Computed values

amorphous SiO2 surface bearing 4.1 OH per square nanometer, etch step (*O)SiF3 + CH2F2(g) → *OCH2F + SiF4(g) (CH2F2 breaking the last Si-O back bond; once the site has reacted with 2 HF), initial d(Si-F) = 1.56, 1.57, 1.57 Å and d(Si-O) = 1.60 Å at the reacting Si, 1.60 Å bond broken, cell area 1.45 nm² by HSE06-D3(BJ)//r2SCAN+rVV10 with a CCSD(T) cluster correction (remark: r2SCAN+rVV10 missed its lab check on barriers; one patch of a glass that a learned potential made; one site of one small amorphous model; the surface is metastable, as it has a lower form) -> E_act (adsorbed reactants → TS) 2.27 eV, relative TS energy (separated reactants = 0) 1.98 eV, activation energy of the reverse reaction starting from the adsorbed products 2.20 eV, ΔE_overall (maximum of later-state minus earlier-state energy, incl. desorption) 2.27 eV